Relaxed structures from a DFT study of these cases:
- an O vacancy with added F near the interface of HfO2/SiO2 on Si(001) (model 2)
- an O vacancy near the interface of HfO2/SiO2 on Si(001) (model 2)

They can include metastable forms and reference structures, such as a clean host or a free molecule. Learned potentials proposed many of the starting structures, and made any amorphous part.

A periodic cell (FH4Hf33O129Si122, net moment 1 μB), relaxed in r2SCAN:
289
Lattice="10.8885 0 0 0 10.8885 0 -0.2638 -0.329 39.0348" pbc="T T T"
O 7.943 7.984 0.175
O 2.735 8.065 0.234
O 2.654 2.571 0.334
Si 9.015 9.174 0.537
Si 7.344 1.627 0.618
Si 1.645 6.889 0.572
Si 1.563 1.421 0.722
Si 8.963 3.437 0.7
Si 6.832 6.878 0.66
Si 3.837 9.187 0.718
Si 3.735 3.709 0.776
Si 10.769 8.02 1.711
Si 5.453 2.522 1.832
Si 10.759 2.531 1.941
Si 8.019 5.236 1.891
Si 2.61 5.31 2.047
Si 2.663 10.724 2.02
Si 8.083 10.756 2.019
Si 5.359 8.031 2.061
Si 9.454 6.637 3.179
Si 1.208 9.335 3.241
Si 4.083 1.204 3.292
Si 1.197 3.941 3.322
Si 6.682 3.915 3.302
Si 9.506 1.145 3.37
Si 4.012 6.628 3.382
Si 6.69 9.433 3.378
Si 8.082 2.549 4.64
Si 2.652 2.574 4.615
Si 2.593 8.006 4.642
Si 8.105 8.002 4.609
Si 5.354 5.25 4.71
Si 10.753 5.313 4.659
Si 10.831 10.674 4.706
Si 5.339 10.755 4.742
Si 1.315 1.191 5.999
Si 6.729 1.222 6.05
Si 9.416 3.923 6.012
Si 1.255 6.647 6.019
Si 6.738 6.643 5.999
Si 9.437 9.337 6.041
Si 3.952 9.361 6.027
Si 3.976 3.911 6.052
Si 10.814 2.555 7.338
Si 5.364 2.569 7.41
Si 2.615 5.294 7.388
Si 8.069 5.28 7.377
Si 5.344 7.992 7.352
Si 10.8 7.988 7.401
Si 2.627 10.726 7.4
Si 8.073 10.722 7.387
Si 4 1.19 8.741
Si 9.45 1.21 8.722
Si 1.257 3.919 8.73
Si 9.43 6.622 8.74
Si 6.702 9.343 8.726
Si 6.723 3.944 8.77
Si 3.987 6.654 8.753
Si 1.265 9.361 8.76
Si 2.635 2.565 10.07
Si 8.127 2.593 10.109
Si 5.351 5.302 10.12
Si 10.775 5.263 10.1
Si 2.637 8.021 10.139
Si 8.062 7.973 10.087
Si 5.352 10.705 10.083
Si 10.757 10.703 10.088
Si 1.243 1.196 11.379
Si 6.753 1.179 11.379
Si 4.001 3.91 11.447
Si 1.227 6.631 11.448
Si 6.722 6.646 11.5
Si 9.397 9.328 11.46
Si 4.015 9.387 11.509
Si 9.461 3.954 11.552
Si 5.426 2.524 12.732
Si 2.586 -0.094 12.769
Si -0.016 2.533 12.824
Si 2.608 5.281 12.772
Si 10.746 7.972 12.84
Si 8.041 10.715 12.791
Si 8.053 5.307 12.93
Si 5.418 8.044 12.878
Si 9.443 1.17 14.104
Si 3.982 1.276 14.09
Si 3.992 6.636 14.102
Si 1.254 9.385 14.1
Si 6.71 3.827 14.228
Si 1.384 3.85 14.211
Si 9.341 6.737 14.342
Si 6.673 9.508 14.316
Si 4.951 4.907 15.325
Si 10.614 5.026 15.326
Si 7.752 2.055 15.425
Si 3.392 3.124 15.442
Si 2.809 8.201 15.378
Si 10.633 10.562 15.44
Si 4.898 10.576 15.541
Si 8.276 8.494 15.71
F 9.501 3.981 15.853
O 3.886 9.324 15.885
O 9.534 9.487 16.049
H 0.399 0.337 16.6
H 5.27 5.258 16.739
O 0.509 5.393 16.681
O 2.11 7.538 16.692
O 5.035 0.402 17.016
O 8.108 1.953 17.027
O 3.78 2.717 17.015
O 7.552 8.339 17.192
Si 1.213 6.519 17.546
Si 4.632 1.687 17.933
O 0.014 7.352 18.231
Si 7.596 1.468 18.494
O 7.55 10.718 18.536
O 6.068 2.071 18.629
O 2.144 5.66 18.563
Si 7.578 9.105 18.632
O 3.891 7.462 19.129
O 3.575 1.498 19.179
O 8.905 8.625 19.434
O 6.342 8.521 19.539
O 4.202 9.985 19.459
O 8.625 2.029 19.613
Si 10.346 7.906 19.631
Si 3.076 6.205 19.75
Si 4.772 8.557 19.929
Si 3.638 0.346 20.283
O 4.183 5.18 20.286
O 0.584 8.78 20.325
O 10.461 3.815 20.607
O 9.959 6.604 20.589
Si 9.646 2.405 20.85
O 6.791 5.806 20.805
O 2.227 -0.115 20.988
O 10.733 1.16 21.025
O 2.023 6.578 20.956
Si 5.423 5.125 21.324
O 4.572 0.717 21.535
O 4.275 8.381 21.483
O 5.575 3.574 21.71
Hf 8.267 6.716 21.739
O 6.98 10.484 21.737
Hf 1.952 8.525 21.768
Hf 0.254 5.258 21.855
Si 1.015 0.557 21.956
O 8.782 2.452 22.231
O 9.121 8.656 22.245
Si 5.7 0.243 22.549
O 6.84 7.981 22.68
Si 7.724 9.382 22.682
O 0.672 10.032 22.727
O 5.087 5.776 22.833
O 9.208 5.458 22.854
O 1.665 1.599 22.958
O 0.572 7.38 23.013
O 0.012 3.732 23.097
O 2.053 5.043 23.162
O 6.108 1.511 23.487
Hf 5.417 3.531 23.649
O 2.928 8.218 23.573
Hf 4.931 7.733 23.656
O 5.412 10.009 23.72
Hf 9.134 3.35 23.959
Hf 10.366 8.891 24.076
O 8.181 10.097 24.063
Hf 1.639 3.212 24.153
O 3.695 2.786 24.334
O 7.21 4.004 24.303
Hf 1.962 6.583 24.507
O 8.95 7.751 25.021
Hf 6.71 0.379 25.247
O -0.11 2.43 25.239
O 3.826 6.544 25.2
O 8.279 1.872 25.296
O 6.157 7.506 25.318
O 0.65 5.243 25.38
O 0.098 10.28 25.45
O 0.66 7.85 25.658
O 5.221 4.34 25.886
O 9.107 4.495 25.952
O 5.846 1.925 26.177
O 2.068 3.364 26.17
Hf 9.972 6.355 26.154
Hf 9.82 0.846 26.307
Hf 3.923 2.678 26.445
Hf 7.181 3.589 26.419
Hf 7.482 8.548 26.508
O 5.735 10.011 26.466
O 8.233 10.472 26.554
Hf 5.169 6.256 26.774
Hf 0.241 3.724 27.051
O 3.311 0.881 27.204
Hf 1.233 9.462 27.186
O 3.105 8.717 27.301
O 6.855 5.225 27.549
O 8.949 7.537 27.525
O 9.736 2.341 27.703
O 0.059 0.062 27.911
O -0.146 5.571 27.895
O 6.228 7.75 27.887
Hf 4.524 10.062 28.156
O 7.254 2.787 28.323
O 3.817 6.1 28.251
O 3.861 3.373 28.351
O 1.124 2.697 28.539
O 0.754 8.066 28.522
O 6.467 10.061 29.114
Hf 2.833 1.711 29.163
O 2.363 10.226 29.191
Hf 9.928 7.126 29.323
Hf 2.729 7.606 29.252
O 4.644 0.823 29.381
Hf 10.483 1.38 29.463
Hf 7.17 4.48 29.541
O 8.61 0.714 29.623
Hf 6.615 1.254 29.571
O 4.416 8.563 29.683
O 8.881 5.431 29.759
Hf 6.366 8.069 29.946
Hf 4.105 4.653 30.012
O 5.9 5.979 30.009
O 8.51 8.371 30.123
O 5.67 3.154 30.277
O 1.425 1.234 30.529
O 2.69 5.948 30.514
O 2.906 3.159 30.833
O 10.489 10.409 30.797
O -0.162 6.442 31.026
O 10.463 2.841 31.054
O 1.866 8.202 31.059
Hf 1.622 10.172 31.189
Hf 8.511 10.274 31.24
O 7.85 3.802 31.39
O 7.031 1.09 31.508
Hf 9.697 4.715 31.587
O 6.741 9.208 31.69
Hf 1.361 2.698 32.037
O 3.374 10.408 32.052
O 4.93 4.684 32.153
Hf 6.158 2.84 32.333
Hf 1.562 6.518 32.252
O 0.809 4.574 32.49
O 5.421 7.373 32.547
O 1.107 0.703 32.92
O 4.739 1.572 32.939
Si 4.757 5.978 33.144
Si 6.175 8.704 33.132
O 8.854 10.321 33.212
Si 4.187 0.111 33.304
O 9.006 5.396 33.291
O 3.2 6.256 33.356
O 0.591 7.611 33.584
O 5.257 9.863 33.779
O 6.609 3.329 34.182
O 7.404 8.405 34.155
Si 1.653 0.897 34.431
O 1.581 2.598 34.378
O 5.63 5.764 34.477
O 3.138 0.32 34.567
Si 8.547 9.518 34.584
Si 9.251 5.154 34.856
O 10.191 3.814 34.998
Si 0.049 7.649 35.089
Si 6.419 4.548 35.2
O 9.913 8.901 35.222
Si 0.803 3.562 35.521
O 10.06 6.363 35.527
O 0.735 0.386 35.643
O 1.642 4.898 35.741
O 7.889 4.999 35.702
O 7.892 10.387 35.805
O 1.348 7.55 36.095
O 5.497 4.251 36.492
Si 1.94 6.167 36.727
O 0.732 2.661 36.861
O 3.557 6.181 36.909
Si 0.216 1.125 36.999
O 9.504 1.088 37.089
Si 8.335 -0.025 37.281
Si 4.685 5.18 37.531
O 7.103 0.67 38.1
O 1.155 5.875 38.133
O 8.981 9.643 38.157
O 0.836 0.446 38.32
H 9.076 3.499 38.351
O 3.921 4.111 38.447
O 5.754 6.053 38.374
H 4.204 9.454 38.546

A periodic cell (FH4Hf33O129Si122, net moment 1 μB), relaxed in r2SCAN:
289
Lattice="10.8885 0 0 0 10.8885 0 -0.2638 -0.329 39.0348" pbc="T T T"
O 7.946 7.974 0.189
O 2.662 2.562 0.347
O 2.733 8.052 0.252
Si 7.35 1.616 0.631
Si 1.643 6.876 0.588
Si 9.017 9.165 0.551
Si 1.571 1.407 0.723
Si 8.966 3.426 0.714
Si 6.835 6.868 0.671
Si 3.838 9.173 0.732
Si 3.741 3.7 0.79
Si 10.768 8.007 1.729
Si 5.456 2.508 1.849
Si 10.764 2.514 1.947
Si 8.02 5.223 1.903
Si 2.663 10.711 2.031
Si 8.082 10.744 2.035
Si 2.609 5.296 2.062
Si 5.36 8.016 2.073
Si 9.453 6.621 3.197
Si 4.082 1.188 3.306
Si 1.196 3.923 3.336
Si 6.687 3.902 3.318
Si 1.21 9.322 3.256
Si 9.509 1.133 3.382
Si 4.012 6.614 3.396
Si 6.688 9.418 3.393
Si 2.651 2.555 4.63
Si 8.1 7.985 4.625
Si 8.088 2.537 4.658
Si 5.352 5.234 4.723
Si 10.749 5.292 4.677
Si 2.592 7.991 4.658
Si 10.83 10.66 4.721
Si 5.335 10.735 4.76
Si 1.313 1.173 6.018
Si 9.417 3.907 6.045
Si 1.253 6.629 6.031
Si 6.733 6.625 6.017
Si 6.73 1.206 6.058
Si 3.975 3.894 6.062
Si 3.947 9.341 6.054
Si 9.434 9.322 6.051
Si 10.819 2.532 7.371
Si 5.365 2.553 7.417
Si 2.612 5.273 7.399
Si 8.059 5.267 7.406
Si 5.338 7.966 7.38
Si 10.795 7.971 7.411
Si 2.618 10.708 7.425
Si 8.07 10.705 7.397
Si 9.444 1.181 8.745
Si 6.7 9.329 8.739
Si 4.004 1.176 8.75
Si 1.268 3.902 8.756
Si 6.711 3.922 8.795
Si 3.977 6.62 8.777
Si 9.425 6.617 8.76
Si 1.249 9.338 8.782
Si 2.66 2.55 10.098
Si 8.124 2.571 10.127
Si 10.769 5.248 10.108
Si 8.062 7.978 10.112
Si 5.347 10.69 10.093
Si 10.737 10.668 10.129
Si 5.328 5.261 10.159
Si 2.619 7.989 10.153
Si 1.25 1.175 11.37
Si 6.752 1.155 11.396
Si 4.007 3.867 11.536
Si 1.208 6.606 11.471
Si 6.714 6.633 11.488
Si 9.378 9.311 11.542
Si 3.999 9.366 11.499
Si 9.458 3.937 11.556
Si 0.002 2.52 12.818
Si 5.467 2.459 12.821
Si 2.555 5.24 12.817
Si 2.569 10.759 12.766
Si 8.038 5.299 12.913
Si 10.719 7.909 12.901
Si 5.4 8.025 12.853
Si 8.007 10.737 12.873
Si 3.958 1.206 14.117
Si 9.468 1.205 14.107
Si 3.976 6.621 14.062
Si 1.221 9.374 14.105
Si 1.318 3.826 14.294
Si 6.772 3.829 14.269
Si 6.632 9.441 14.335
Si 9.34 6.612 14.409
Si 4.937 4.9 15.294
Si 3.386 3.097 15.421
Si 2.744 8.116 15.36
Si 10.386 4.732 15.481
Si 10.594 10.565 15.461
Si 4.823 10.463 15.579
Si 8.266 8.419 15.695
Si 8.383 3.401 16.041
O 3.8 9.227 15.967
O 9.502 9.453 15.994
O 1.958 7.25 16.497
H 0.36 0.277 16.655
H 5.197 5.255 16.717
O 0.218 5.172 16.889
O 5.046 0.339 17.012
O 8.328 2.028 16.967
O 3.841 2.69 16.974
F 7.873 4.52 17.108
O 7.555 8.307 17.183
Si 1.087 6.358 17.517
Si 4.706 1.673 17.886
O 0.02 7.362 18.198
O 7.655 -0.145 18.406
Si 7.716 1.498 18.396
O 6.176 2.081 18.478
O 2.113 5.602 18.527
Si 7.595 9.131 18.586
O 3.898 7.429 19.043
O 3.681 1.523 19.16
O 8.896 8.625 19.424
O 4.106 9.957 19.385
O 6.32 8.613 19.48
O 8.674 2.026 19.589
Si 10.351 7.915 19.598
Si 3.066 6.187 19.683
Si 4.744 8.554 19.847
Si 3.651 0.344 20.236
O 4.174 5.175 20.248
O 0.584 8.798 20.29
O 10.489 3.818 20.584
O 9.976 6.61 20.555
Si 9.673 2.412 20.834
O 6.782 5.827 20.759
O 2.023 6.584 20.893
O 2.238 -0.079 20.955
O -0.135 1.168 21.024
Si 5.421 5.13 21.277
O 4.26 8.37 21.406
O 4.611 0.673 21.477
O 5.589 3.579 21.666
Hf 8.274 6.718 21.687
Hf 1.97 8.523 21.715
O 7.024 10.493 21.731
Hf 0.267 5.267 21.827
Si 1.039 0.565 21.945
O 8.794 2.461 22.205
O 9.135 8.657 22.241
Si 5.72 0.231 22.52
O 6.845 7.974 22.633
Si 7.732 9.37 22.676
O 0.703 10.03 22.704
O 9.207 5.461 22.807
O 5.092 5.77 22.795
O 1.683 1.602 22.957
O 0.591 7.374 22.972
O 0.02 3.746 23.078
O 2.067 5.047 23.124
O 6.097 1.507 23.462
O 2.943 8.21 23.522
Hf 5.431 3.549 23.606
Hf 4.945 7.736 23.62
O 5.411 9.99 23.675
Hf 9.142 3.353 23.935
Hf 10.399 8.878 24.042
Hf 1.645 3.224 24.135
O 8.147 10.056 24.085
O 3.709 2.824 24.314
O 7.219 4.006 24.275
Hf 1.983 6.582 24.47
O 8.976 7.736 24.983
Hf 6.713 0.398 25.232
O -0.102 2.432 25.215
O 3.84 6.556 25.176
O 8.292 1.875 25.273
O 6.167 7.524 25.278
O 0.675 5.237 25.352
O 0.096 10.268 25.429
O 0.681 7.842 25.619
O 5.24 4.376 25.862
O 9.116 4.501 25.921
O 5.855 1.955 26.149
Hf 9.998 6.353 26.128
O 2.075 3.356 26.155
Hf 9.835 0.847 26.291
Hf 3.95 2.737 26.415
Hf 7.193 3.609 26.397
Hf 7.529 8.563 26.44
O 5.736 10.041 26.442
O 8.243 10.492 26.552
Hf 5.187 6.296 26.756
Hf 0.248 3.72 27.031
O 3.359 0.957 27.248
O 3.13 8.772 27.235
Hf 1.235 9.439 27.167
O 6.865 5.241 27.534
O 8.979 7.551 27.488
O 9.754 2.337 27.688
O 6.286 7.777 27.836
O 0.095 0.07 27.89
O -0.15 5.557 27.87
Hf 4.524 10.114 28.132
O 7.26 2.799 28.301
O 3.896 3.48 28.324
O 3.851 6.189 28.253
O 1.137 2.732 28.535
O 0.766 8.02 28.478
O 6.492 10.115 29.073
Hf 2.908 1.863 29.166
O 2.348 10.059 29.192
Hf 9.949 7.119 29.3
Hf 2.744 7.707 29.27
O 4.633 0.833 29.43
Hf 10.529 1.384 29.449
Hf 7.188 4.492 29.52
O 8.634 0.766 29.645
Hf 6.626 1.273 29.57
O 8.9 5.432 29.746
O 4.477 8.607 29.652
Hf 6.425 8.12 29.876
Hf 4.148 4.767 30.004
O 5.952 6.031 29.995
O 8.566 8.418 30.079
O 5.671 3.195 30.259
O 1.517 1.248 30.491
O 2.732 6.029 30.526
O 2.921 3.261 30.81
O 10.521 10.466 30.796
O 10.51 2.84 31.045
O -0.147 6.433 31.01
O 1.837 8.22 31.087
Hf 1.652 10.189 31.184
Hf 8.543 10.306 31.241
O 7.867 3.795 31.366
O 7.018 1.101 31.511
Hf 9.715 4.708 31.575
O 6.791 9.187 31.667
Hf 1.404 2.72 32.024
O 4.963 4.748 32.137
O 3.402 10.382 32.058
Hf 6.152 2.872 32.311
Hf 1.566 6.525 32.26
O 0.82 4.578 32.493
O 5.373 7.436 32.607
O 1.147 0.733 32.905
O 4.683 1.633 32.875
Si 6.195 8.744 33.121
Si 4.756 6.013 33.164
O 8.876 10.34 33.216
Si 4.208 0.151 33.279
O 9.018 5.378 33.283
O 3.189 6.237 33.379
O 0.587 7.602 33.596
O 5.339 9.964 33.747
O 7.417 8.425 34.148
O 6.585 3.33 34.172
Si 1.684 0.917 34.423
O 1.604 2.614 34.381
O 5.634 5.773 34.49
O 3.172 0.344 34.557
Si 8.561 9.531 34.586
Si 9.255 5.144 34.852
O 10.201 3.81 35.002
Si 0.046 7.645 35.099
Si 6.414 4.546 35.199
O 9.921 8.906 35.228
Si 0.814 3.563 35.524
O 10.047 6.362 35.528
O 0.763 0.393 35.63
O 7.891 4.978 35.693
O 1.643 4.902 35.752
O 7.906 10.392 35.813
O 1.34 7.546 36.112
O 5.494 4.248 36.495
Si 1.938 6.166 36.742
O 0.747 2.658 36.863
O 3.556 6.177 36.93
Si 0.24 1.119 36.993
O 9.528 1.073 37.095
Si 8.353 -0.03 37.29
Si 4.688 5.174 37.541
O 7.122 0.667 38.111
O 1.152 5.867 38.147
O 8.988 9.634 38.171
O 0.863 0.437 38.313
H 9.076 3.485 38.363
O 5.761 6.045 38.382
O 3.933 4.103 38.464
H 4.204 9.438 38.559

A periodic cell (FH4Hf33O129Si122, charge -1), relaxed in r2SCAN:
289
Lattice="10.8885 0 0 0 10.8885 0 -0.2638 -0.329 39.0348" pbc="T T T"
O 7.964 7.98 0.188
O 2.683 2.567 0.346
O 2.757 8.053 0.253
Si 7.369 1.623 0.648
Si 1.663 6.883 0.606
Si 9.036 9.169 0.561
Si 1.592 1.415 0.737
Si 8.99 3.43 0.728
Si 6.853 6.874 0.677
Si 3.859 9.175 0.743
Si 3.758 3.707 0.805
Si 10.79 8.015 1.742
Si 5.477 2.518 1.861
Si 8.042 5.231 1.909
Si 10.789 2.52 1.962
Si 2.687 10.717 2.039
Si 8.107 10.75 2.047
Si 2.631 5.302 2.078
Si 5.383 8.021 2.084
Si 9.476 6.627 3.207
Si 4.107 1.193 3.317
Si 6.713 3.909 3.329
Si 1.237 9.328 3.268
Si 9.538 1.137 3.397
Si 1.222 3.929 3.353
Si 4.04 6.618 3.411
Si 6.715 9.422 3.406
Si 2.681 2.562 4.645
Si 8.129 7.991 4.639
Si 8.118 2.546 4.67
Si 5.384 5.241 4.738
Si 10.775 5.301 4.69
Si 2.622 7.998 4.671
Si -0.027 10.665 4.736
Si 5.364 10.743 4.772
Si 1.347 1.178 6.033
Si 1.282 6.636 6.044
Si 6.766 6.633 6.034
Si 6.763 1.213 6.07
Si 4.009 3.898 6.078
Si 9.446 3.916 6.059
Si 3.979 9.349 6.067
Si 9.467 9.325 6.067
Si -0.039 2.538 7.379
Si 5.405 2.561 7.433
Si 2.643 5.278 7.409
Si 8.097 5.279 7.426
Si 5.373 7.977 7.394
Si 10.831 7.977 7.43
Si 2.657 10.718 7.443
Si 8.105 10.712 7.41
Si 4.053 1.18 8.769
Si 9.477 1.19 8.759
Si 1.304 3.898 8.762
Si 6.752 3.93 8.813
Si 4.01 6.627 8.784
Si 9.468 6.623 8.787
Si 1.284 9.35 8.798
Si 6.741 9.336 8.755
Si 2.706 2.558 10.104
Si 8.164 2.577 10.148
Si 10.809 5.233 10.124
Si 8.104 7.993 10.136
Si 5.404 10.7 10.119
Si 10.776 10.686 10.143
Si 5.363 5.274 10.165
Si 2.658 7.999 10.162
Si 1.299 1.19 11.382
Si 6.786 1.183 11.438
Si 4.049 3.875 11.54
Si 1.251 6.603 11.468
Si 6.757 6.633 11.499
Si 4.048 9.369 11.511
Si 9.502 3.929 11.588
Si 9.408 9.348 11.564
Si 0.075 2.521 12.847
Si 2.62 5.261 12.82
Si 2.617 10.759 12.769
Si 8.07 -0.101 12.92
Si 5.524 2.524 12.856
Si 8.028 5.253 12.927
Si 10.741 7.896 12.871
Si 5.452 8.031 12.868
Si 3.991 1.237 14.114
Si 4.083 6.579 14.092
Si 1.304 9.291 14.06
Si 9.587 1.198 14.201
Si 1.364 3.892 14.305
Si 6.665 9.481 14.345
Si 6.937 3.719 14.37
Si 9.332 6.624 14.361
Si 5.076 4.842 15.285
Si 2.823 8.076 15.333
Si 3.421 3.129 15.43
Si 10.357 4.775 15.44
Si 10.727 10.455 15.434
Si 4.834 10.49 15.577
Si 8.294 8.426 15.674
Si 9.015 2.739 15.877
O 3.833 9.229 15.952
O 9.556 9.418 15.987
O 2.005 7.258 16.495
H 0.53 0.093 16.638
H 5.259 5.239 16.717
F 10.343 2.45 16.868
O 0.141 5.266 16.864
O 5.011 0.35 17.032
O 7.952 2.084 16.993
O 3.825 2.719 17.006
O 7.584 8.301 17.18
Si 1.069 6.4 17.475
Si 4.628 1.662 17.919
O 0.044 7.452 18.17
Si 7.59 1.485 18.438
O 2.043 5.609 18.525
O 7.613 10.719 18.46
Si 7.566 9.11 18.583
O 6.039 1.993 18.681
O 3.868 7.402 19.049
O 3.533 1.48 19.145
O 4.071 9.93 19.399
O 6.288 8.574 19.474
O 8.835 8.561 19.473
O 8.603 2.021 19.6
Si 10.339 7.925 19.574
Si 3.013 6.168 19.67
Si 4.715 8.527 19.845
Si 3.602 0.323 20.231
O 4.105 5.14 20.248
O 0.53 8.814 20.323
O 9.984 6.59 20.501
O 10.468 3.769 20.609
O 6.715 5.824 20.711
Si 9.635 2.364 20.813
O 1.986 6.584 20.893
O 2.216 -0.124 20.997
O 10.712 1.114 20.992
Si 5.372 5.114 21.252
O 4.233 8.343 21.41
O 4.585 0.679 21.452
Hf 8.23 6.753 21.566
O 5.567 3.569 21.657
Hf 1.943 8.514 21.706
Hf 0.21 5.261 21.795
O 7 10.502 21.77
Si 0.99 0.541 21.938
O 8.794 2.403 22.216
O 9.093 8.67 22.27
Si 5.668 0.232 22.519
O 6.796 7.956 22.593
O 9.119 5.486 22.699
Si 7.672 9.349 22.701
O 0.665 10.022 22.728
O 5.049 5.749 22.78
O 1.603 1.62 22.931
O 0.555 7.354 22.973
O -0.052 3.82 23.14
O 2.038 5.029 23.118
O 6.03 1.503 23.479
O 2.9 8.2 23.52
Hf 5.381 3.573 23.592
Hf 4.903 7.734 23.593
O 5.332 9.979 23.657
Hf 9.081 3.321 23.927
Hf 10.377 8.842 24.026
Hf 1.59 3.22 24.13
O 8.02 9.975 24.158
O 3.667 2.835 24.312
O 7.174 3.994 24.275
Hf 1.956 6.56 24.457
O 8.955 7.695 24.971
Hf 6.647 0.4 25.243
O -0.154 2.411 25.212
O 3.81 6.55 25.169
O 8.243 1.859 25.277
O 6.133 7.529 25.253
O 0.669 5.228 25.383
O 0.03 10.241 25.434
O 0.659 7.827 25.618
O 5.206 4.385 25.861
O 9.085 4.492 25.916
Hf 9.977 6.338 26.131
O 5.814 1.96 26.184
O 2.024 3.314 26.153
Hf 9.79 0.833 26.297
Hf 3.914 2.755 26.409
Hf 7.155 3.61 26.397
Hf 7.527 8.567 26.385
O 5.674 10.045 26.44
O 8.189 10.502 26.582
Hf 5.166 6.314 26.741
Hf 0.209 3.706 27.03
Hf 1.19 9.419 27.15
O 3.092 8.795 27.224
O 3.332 0.98 27.266
O 6.836 5.244 27.53
O 8.974 7.571 27.471
O 9.725 2.322 27.694
O 6.296 7.785 27.806
O 0.074 0.061 27.889
O 10.693 5.539 27.882
Hf 4.48 10.14 28.132
O 3.835 6.219 28.247
O 7.244 2.809 28.305
O 3.863 3.515 28.317
O 1.104 2.739 28.546
O 0.745 8.006 28.476
O 6.461 10.137 29.066
Hf 2.893 1.902 29.173
O 2.327 10.038 29.21
Hf 9.926 7.122 29.294
Hf 2.722 7.731 29.273
O 4.603 0.851 29.446
Hf 10.516 1.378 29.452
Hf 7.163 4.504 29.516
Hf 6.603 1.282 29.57
O 4.468 8.617 29.636
O 8.615 0.775 29.657
O 8.865 5.451 29.757
Hf 6.421 8.144 29.836
Hf 4.132 4.798 29.998
O 5.934 6.053 29.988
O 8.559 8.441 30.065
O 5.643 3.213 30.253
O 1.512 1.255 30.494
O 2.715 6.049 30.526
O 2.898 3.291 30.812
O 10.506 10.478 30.805
O -0.163 6.432 31.004
O 10.493 2.84 31.05
O 1.812 8.227 31.098
Hf 1.64 10.196 31.192
Hf 8.526 10.314 31.247
O 7.846 3.796 31.36
O 6.987 1.108 31.512
Hf 9.696 4.71 31.572
O 6.784 9.175 31.66
Hf 1.389 2.729 32.028
O 4.954 4.771 32.133
O 3.392 10.375 32.066
Hf 6.128 2.888 32.306
Hf 1.546 6.528 32.262
O 0.798 4.583 32.494
O 5.331 7.462 32.641
O 1.143 0.743 32.913
O 4.645 1.656 32.853
Si 6.183 8.758 33.121
Si 4.736 6.025 33.174
O 8.858 10.35 33.221
Si 4.199 0.168 33.273
O 9.006 5.374 33.283
O 3.164 6.225 33.384
O 0.572 7.602 33.6
O 5.353 10.004 33.735
O 6.56 3.331 34.17
O 7.403 8.436 34.151
Si 1.684 0.929 34.43
O 1.6 2.626 34.384
O 5.621 5.774 34.492
O 3.174 0.359 34.558
Si 8.549 9.539 34.594
Si 9.246 5.144 34.854
O 10.198 3.816 35.006
Si 0.036 7.647 35.106
Si 6.398 4.546 35.203
O 9.914 8.912 35.226
Si 0.811 3.573 35.533
O 10.03 6.367 35.529
O 0.77 0.401 35.639
O 7.88 4.972 35.688
O 1.635 4.914 35.76
O 7.903 10.397 35.825
O 1.331 7.549 36.115
O 5.486 4.254 36.501
Si 1.94 6.174 36.755
O 0.748 2.665 36.867
O 3.559 6.185 36.928
Si 0.246 1.124 37.007
O 9.535 1.075 37.092
Si 8.359 -0.028 37.304
Si 4.692 5.187 37.554
O 7.133 0.673 38.122
O 1.161 5.876 38.159
O 9.003 9.637 38.174
O 0.874 0.448 38.323
H 9.1 3.48 38.373
O 5.775 6.058 38.38
O 3.936 4.12 38.476
H 4.224 9.436 38.566
